B3 aluminum antimonide, Ta atom occupying an Al lattice site (TaAl), neutral defect with 2 unpaired electrons by DFT-PBEsol -> shortest Ta–Sb distance around Ta (×4) 2.71 Å, Ta–Sb bond-stretching force constant (4 nearest Sb neighbours) 7.8 eV/Å²